{"compound": "mercury cadmium zinc telluride (Hg₂Cd₂ZnTe₅)", "space_group": "#119", "system": "Fe interstitial", "method": "r2SCAN+rVV10", "remark": "with one Hg atom pushed out of its site", "lattice volume expansion due to a single iron interstitial [Å3]": 6.4}
{"compound": "BHf₄N₂", "space_group": "#63", "method": "r2SCAN", "shear modulus G [GPa]": 130, "E [GPa]": 326}
{"compound": "Nd2GaTe", "space_group": "R-3m", "method": "r2SCAN", "remark": "4f levels left out", "calculated Eg [eV]": 0.00}
{"compound": "intermetallic MnFe₂Co₃", "space_group": "#123", "system": "(111)-oriented surface", "method": "r2SCAN", "surface energy [J m⁻²]": 2.89}
{"compound": "K₂S₂ (potassium disulfide)", "space_group": "#189", "method": "r2SCAN+rVV10", "bulk modulus K [GPa]": 22}
{"compound": "intermetallic Ni₅Pt₆", "space_group": "#1", "method": "r2SCAN", "shear modulus G [GPa]": 80, "E [GPa]": 215}
{"compound": "barium zirconium oxide (Ba₄Zr₃O₁₀)", "space_group": "#139", "system": "neutral O vacancy", "method": "r2SCAN", "E_f(VX) for the most electronegative element X [eV]": 6.66, "vacancy-induced change in total magnetic moment [μB]": 0.00}
{"compound": "Li2PbGeS4", "space_group": "I-42m", "method": "an optimally tuned hybrid (PBE-based)", "tuned fraction of short-range exact exchange [%]": 27.1, "quadratic spread of the Wannier function used to tune the functional [Å²]": 3.52}
{"compound": "barium cadmium chloride (BaCdCl₄)", "space_group": "#88", "method": "HSE06", "calculated Eg [eV]": 5.51}
{"compound": "zirconium nitride (Zr₆N)", "space_group": "#162", "system": "(0001)-oriented surface", "method": "r2SCAN+rVV10", "surface energy [J m⁻²]": 2.06}
{"compound": "hafnium telluride (Hf₃Te₂)", "space_group": "#139", "system": "(001)-oriented surface", "method": "r2SCAN+rVV10", "electron work function [eV]": 4.08}
{"compound": "lithium scandium gallium oxide (LiSc₂GaO)", "space_group": "#123", "method": "r2SCAN", "formation enthalpy [eV/atom]": -1.66}
{"compound": "intermetallic Cu₁₉Sn₁₆", "space_group": "#1", "method": "r2SCAN+rVV10", "mass density [g/cm³]": 8.44, "energy above the convex hull of competing phases [meV atom⁻¹]": 10, "E_coh [eV/atom]": 3.83, "density of states at the Fermi energy [per eV per atom]": 0.34}
{"compound": "intermetallic TaVW", "space_group": "#74", "method": "r2SCAN", "net magnetic moment μ [μ_B/atom]": 0.00}
{"compound": "lithium copper selenide (LiCuSe₂)", "space_group": "#14", "method": "r2SCAN+rVV10", "calculated Eg [eV]": 0.44}
{"compound": "Ni31Si12", "space_group": "P321", "system": "interstitial Cl", "method": "r2SCAN", "remark": "with the framework broken", "single-atom chlorine binding energy in the host [eV]": -2.72}